amorphous InGaZnO4 of low density (5.53 g/cm³), Ga atom (bonded to 4 O; 3.83 Å from the defect) at an O vacancy (charge 0; the missing O was bonded to 1 Ga and 2 Zn; nearest metals Zn at 1.7 Å, Ga at 1.9 Å, Zn at 2.5 Å, Zn at 3.3 Å and Ga at 3.8 Å) | LAK on r2SCAN geometries (remark: such values missed their lab check; a learned potential made the glass; it may ionize in a larger cell) | gallium-71 quadrupolar coupling C_Q: -9.5 MHz
cubic CoSi (cobalt monosilicide) [No. 198] | RPBE on rescaled r2SCAN geometries (remark: not checked against measurements) | ballistic conductance per cross-sectional area of the bulk crystal for [010] transport at room temperature: 0.0754 ×10¹⁵ S/m²
*TaI3 → *TaI2 + *I on Al3Ta(110) (Al-terminated) | rev-vdW-DF2 | r(Ta···I) of the scissile bond in the transition structure: 3.83 Å | ν_imag of the transition state (magnitude, slab frozen): 15 1/cm | net Bader charge of the adsorbate at the transition state: -1.39 e | ZPE correction to Ea,fwd: -0.01 eV
the gas-phase dissociation MoCl2I⁺ → MoCl2⁺ + I | ωB97M-V//ωB97X-D3(BJ) (remark: not checked against measurements) | ΔE_diss(0 K): 2.35 eV
monoclinic zirconia, Al-for-Zr substitution, each chemical potential set to the energy per atom of the pure element | r2SCAN with HSE06 band edges (remark: not checked against measurements) | ΔHf (EF = E_VBM + Eg/2): 3.70 eV | defect charge state q (EF at midgap): -1 e
α-alumina, N-for-O substitution, charge +3, atom: Al with 5 O at 1.77 to 2.02 Å and 1 N at 2.09 Å, 2.1 Å from the defect | r2SCAN ΔSCF (remark: such values missed their lab check, which had only other elements) | binding-energy shift of the Al 2p photoemission peak from its position in the defect-free material: 1.59 eV | initial-state contribution to the Al 2p core-level shift relative to the perfect crystal: 1.64 eV | core-hole screening component of the aluminum 2p XPS chemical shift vs. the defect-free crystal: -0.05 eV
cubic Mo (molybdenum) [No. 229], free-standing wire, 1.18 nm across and running along [111],, 19 atoms in one repeat length | r2SCAN (remark: not checked against measurements) | energy per atom relative to the bulk crystal at 0 K: 1.069 eV atom⁻¹ | excess energy per unit nominal surface area at 0 K: 3.22 J/m^2
amorphous indium gallium oxide with an atomic In:Ga ratio of 1:1, O atom (bonded to 1 In and 3 Ga; 2.71 Å from the defect) at interstitial H (charge -1; as H on metal; nearest metals Ga at 1.6 Å, Ga at 2.5 Å, Ga at 2.5 Å, In at 2.9 Å and Ga at 3.2 Å) | r2SCAN (remark: such values missed their lab check; a learned potential made the glass; usually not the lowest form at this charge; the sign means little, as η is near 1) | C_Q(¹⁷O): 2.75 MHz | EFG asymmetry parameter η: 0.99
gaseous SnMe3Cl, name: chlorotrimethyltin | ωB97X-D3(BJ) | energy of zero-point vibrations: 2.992 eV
TaSi2 [P6222], Mo migration by the vacancy mechanism, on Ta's site, paired with a vacancy of Ta, rich limits set by the pure elements or spontaneous vacancies, ignoring other compounds | RPBE on r2SCAN geometries (remark: the same calculation in r2SCAN missed its lab check; an upper bound; a lower path may be missing; diffusion in real samples may be far faster) | Q with thermal equilibrium vacancies (Ta-rich limit): 8.29 eV | Q with thermal equilibrium vacancies (Si-rich limit): 6.95 eV
4H-SiC(0001) with 1 ML of H (one atop each surface Si), MoOCl4 adsorbed, cell footprint 0.98 nm² | r2SCAN+rVV10 (remark: not checked against measurements; an electron probably moves on adsorption; on the hexagonally stacked one of this polytype's two terraces) | molecular ΔE_ads (negative for binding): -0.40 eV
gaseous YH2, name: yttrium dihydride | PBE0-D3(BJ)//ωB97X-D3(BJ) (remark: not checked against measurements) | VIE: 6.29 eV | adiabatic ionisation energy: 6.22 eV | vertical electron affinity (VEA): 0.73 eV | adiabatic electron affinity (AEA): 0.77 eV | VDE of the anion: 0.79 eV
Ti(CH3C(CH2)CH3)CpCl2 adsorbed on Al-terminated Al3Ti(110) | rev-vdW-DF2 (remark: some starts fell apart, so it may be short-lived) | longest Ti-Cl bond length in the adsorbate: 2.48 Å
TiN (titanium nitride), H-for-N substitution | RPBE (remark: not checked against measurements) | defect relaxation volume: -0.3 Å^3 | formation energy sensitivity to equibiaxial tensile strain in the (001) plane, ∂E_form/∂ε: 7 meV/% | dE_f/dε (uniaxial stress ∥ [100], tensile ε > 0): 3 meV/%
tetragonal La2InGe2 [No. 127], r2SCAN-relaxed structure | r2SCAN with spin–orbit coupling + Boltzmann transport with a constant mean free path (remark: not checked against measurements) | orbital MR (B ⊥ I, Bλ = 100 T nm, three-axis average): 3.5 % | orbital MR (B ⊥ I, Bλ = 1000 T nm, three-axis average): 70 % | longitudinal orbital MR (three-axis average, field × mean free path = 100 T nm): 0.58 % | longitudinal orbital MR (three-axis average, field × mean free path = 1000 T nm): 9.9 %
O_i defect in amorphous In-Ga-Zn oxide, cation ratio In:Ga:Zn = 1:2:1, at a site where it rests at charge 0 as a peroxide ion, with O bonded to Ga at 1.91 Å, Zn at 1.94 Å, and O bonded to Ga at 1.87 Å | r2SCAN (remark: a learned potential made the glass; not checked against measurements, and a related check on crystals missed; a single hole may be bound too weakly; one site in one model) | E_CBM - E(0/1-): 1.08 eV | E_CBM - E(1-/2-): 0.86 eV | E(0/1-) - E_VBM: 0.54 eV | E(1-/2-) - E_VBM: 0.77 eV
amorphous InGaZnO_x (In/Ga/Zn molar ratio 2/1/1), O atom (bonded to 2 In, 1 Ga and 1 Zn; to 3 In and 1 Ga without the defect; 3.70 Å from the defect) at an O vacancy holding one H (charge -1; as H on metal; the missing O was bonded to 3 In and 1 Zn; nearest metals In at 2.0 Å, In at 2.1 Å, Zn at 2.3 Å, In at 2.5 Å and Zn at 3.3 Å) | r2SCAN (remark: such values missed their lab check; a learned potential made the glass; it may ionize in a larger cell; metals trap two of the electrons, and in HSE06 such forms are almost never as stable as charge +1; includes a lasting rearrangement of the glass) | C_Q(¹⁷O): 2.32 MHz | EFG asymmetry parameter η: 0.27
bare W(100), one impact of a neutral 25 eV He atom, incident along the normal, on a line that passes 0.77 Å from W at the top and 1.23 Å from W 1.5 Å below the top, slab at 0 K | r2SCAN molecular dynamics (remark: one trajectory, not a mean) | maximum penetration depth of He below the topmost surface atom (negative if above it): -0.10 Å | distance of closest approach between the projectile and any W atom: 1.01 Å | largest recoil energy imparted to any one tungsten atom of the target: 1.67 eV
beta-Si3N4 [P63/m], Ti on Si's site next to a vacancy of N, charge 0, spin 1/2, on the N site with 3 Si at a mean 1.73 Å, about Cs symmetry, nucleus: N with 3 Si at 1.76 to 1.77 Å and 1 Ti at 2.75 Å, 2.75 Å from the atom with the most spin | r2SCAN on HSE06 geometries | ¹⁴N quadrupole coupling constant e²qQ/h: -2.00 MHz | atomic spin population (Voronoi partitioning): 0.054 electrons
H2PO4⁻-mediated Si–N bond breaking in the Si(OH)3-N(SiH3)2 cluster model of silicon nitride in water, with 3 extra explicit water molecules and 1 M etchant, via an associative route | ωB97M-V/SMD//B3LYP-D4 (remark: this method missed its lab check) | reactant complex (RC) electronic energy relative to infinitely separated reactants: -59.3 kJ mol⁻¹ | electronic energy of the Si–O bond-forming first transition state with respect to the separated reactants: -35.1 kJ mol⁻¹ | electronic energy of adduct IM1 with respect to the separated reactants: -38.8 kJ mol⁻¹ | Eel(TS2, H transfer) − Eel(separated reactants): 0.1 kJ mol⁻¹ | relative electronic energy of the second intermediate (adduct, separated reactants set to zero): -47.0 kJ mol⁻¹ | ΔE(TS3, Si–N cleavage) relative to isolated reactants: -44.3 kJ mol⁻¹
Si (silicon), Pt at a substitutional site, charge -1, spin 1/2, about C1 symmetry, nucleus: Si with 4 Si at 2.35 to 2.36 Å, 5.97 Å from the atom with the most spin, mean of 2 alike | HSE06 (remark: not the lowest state that a search found; the ground state is unsure) | atomic spin population (Voronoi partitioning): 0.032 electrons | local s-channel spin population (PAW-sphere projection): 0.004 electrons | p-orbital spin population in the atom's PAW sphere: 0.011 electrons | atomic d spin population ρd (PAW sphere): 0.001 electrons
Y-doped anatase TiO2 with 2 Y substituting for Ti and 1 oxygen vacancy per 8 formula units, energetically preferred among sampled configurations, mechanically free, P1 structure | r2SCAN+rVV10 (remark: not checked against measurements; the anatase cell is probably only metastable; the anatase cell is partly reconstructed) | mean distance between titanium and its coordinating neighbours: 1.900 Å | effective CN of Ti atoms: 4.9 | mean distance between yttrium and its coordinating neighbours: 2.266 Å | effective CN of Y atoms: 6.4
an adatom of Co on free-standing monolayer 2H-WSe2 | HSE06 (remark: the carrier is lower when delocalised; such values missed their lab check) | E(0/1-) - E_VBM: 2.39 eV | E_CBM - E(0/1-): -0.31 eV | (0/-1) transition level referenced to vacuum: -3.09 eV
one Cr atom on free-standing monolayer 1H-MoS2 with two neighbouring S vacancies in the upper face | HSE06+rVV10 on r2SCAN+rVV10 geometries (remark: the same calculation in r2SCAN+rVV10 missed its lab check) | binding energy at the most stable site, relative to the free atom (positive = bound): 2.95 eV | energy of the transition state for crossing the sheet, with the free atom as zero: 0.73 eV | energy change from an adatom on the pristine sheet to the most stable site: -1.74 eV | energy difference between the penetration transition state and an adatom on the pristine sheet, positive if the transition state is higher: 1.95 eV
anatase-type TiO2 with a clean exposed (101) plane, ordered monolayer of the carboxylic acid C7H6O2 (R-COOH → RCOO* + H*, R = phenyl, H* on a surface anion), grafting density 2.58 molecules/nm², 1 per simulation cell | rev-vdW-DF2 (remark: not checked against measurements) | monolayer formation energy per molecule from the uncoated substrate and the vapor (negative values favorable): -1.51 eV | ΔE_rxn per unit area (vs uncoated surface + gas, negative if exothermic): -3.9 eV/nm²
single W_Rh defect on a site 0.7 Å under the stepped (211) surface of Rh | BEEF-vdW on rescaled rev-vdW-DF2 geometries (remark: the same calculation in rev-vdW-DF2 missed its lab check on pure metals) | ΔE_sub (W from W(s), Rh to Rh(s)): -0.60 eV | energy of the impurity at this site relative to the same kind of site 4.5 Å deep (negative means more stable here): 0.26 eV
the gas-phase reaction MoO2Br2 + cyclo[OSiH2OSiH2OSiH2OSiH2] → MoO2(OSiH2OSiH2OSiH2OSiH2Br)Br, second reactant: a molecular model of a siloxane ring of four Si; surface modeled: silica | r2SCAN-D4//ωB97X-D3(BJ) (remark: not checked against measurements) | activation enthalpy at 298 K relative to the separated reactants on the singlet surface: 92.5 kJ mol⁻¹
amorphous HfO2 with 6.7 OH per nm², full inhibitor layer of butylphosphonic acid (bound by BuPO3H2 + OH* → PC4H10O3* + H2O), 1.19 nm² cell, 3.3 molecules per nm² | HSE06-D3(BJ)//r2SCAN+rVV10 (remark: r2SCAN+rVV10 missed its lab check on layers' densities and losses; one patch of a glass that a learned potential made; sensitive to the site; some protons have moved) | mean per-molecule reaction energy (ΔE): -1.95 eV | reaction energy for returning the most weakly bound molecule to the layer: -1.53 eV
bare Co(0001), surface Co atom (bonded to 9 Co, and to 2 F of the adsorbate; 0.1 Å above the adsorbate-free surface's top heavy atom) beside reacted F2 (split into 2 × F (on Co)), coverage 1.19 per nm² | RPBE ΔSCF on r2SCAN+rVV10 geometries (remark: its lab check passed, but had no case like this; other products may be lower; about the mean of a spin-split line) | Co 2p3/2 CLS relative to the substrate component: -0.20 eV
reactant complex of the gas-phase reaction Hf(CH3O)3Cp + SiH3NHSiH3 → Hf(N(SiH3)2)(CH3O)2Cp + CH3OH, singlet; second reactant: a molecular model of an imide bridge; surface modeled: silicon nitride | PW6B95-D3(BJ)//ωB97X-D3(BJ) (remark: not checked against measurements) | relative enthalpy ΔH at 298 K (isolated reactants taken as zero): -38.8 kJ mol⁻¹
tetragonal (P42/nmc) ZrO2 with Mg on 3.12% of the cation sites and compensating vacancies on 1.56% of the O sites, clamped to the polar phase's (001) plane at -3% biaxial strain, in its own lowest orientation, one quasi-random Zr31MgO63 cell | PBEsol (remark: not checked against measurements) | tr(ε∞)/3: 5.50
the gas-phase ion-pair formation e⁻ + SiCl(OH)2 → Si(OH)2⁺ + Cl⁻ + e⁻ | B2GP-PLYP-D3(BJ)//ωB97X-D3(BJ) (remark: not checked against measurements) | thermochemical reaction threshold ΔE(0 K): 8.19 eV